Simulation summary

Formula  Symmetry  Method  Result
AuGeP  No. 5  r²SCAN  m* of holes at 16° from the c-axis 0.12 mₑ; hole mass along the b-axis 0.39 mₑ; m* of holes at 16° from the normal to (100) 1.4 mₑ
Tl3Bi2ScTe6  C2/m  r2SCAN+rVV10  out-of-plane hole effective mass (⊥ ab) 0.33 mₑ; m_h* along a 0.77 mₑ; hole mass along the b-axis 0.91 mₑ